Calculated properties

Formula; Symmetry; Theory; Formation energy [eV/atom]
Sr2MgBN3; P4/mmm; MACE-MPA-0 (machine-learned potential); -0.80